Simulation summary

Hf2In5 [P4/mbm]; r2SCAN+rVV10, from the Fermi surface; average Drude plasma frequency: 3.40 eV
Sr$_2$NiZrO$_6$ [R$\bar{3}$, #148]; r²SCAN (remark: without LO-TO splitting); highest optical phonon frequency at Γ: 799 1/cm
SrAlSn [P6$_3$mc, #186]; r²SCAN; crystallographic density D$_x$: 4.38 g cm⁻³; E$_{compound}$ − E$_{competing}$ phases: 34 meV/atom; cohesive energy per atom: 3.38 eV per atom; DOS at E$_F$: 0.39 per eV per atom
TlSbPo2 [R-3m]; r2SCAN with spin-orbit coupling; signed inversion gap at the r2SCAN level (positive if normal, negative if inverted): 0.22 eV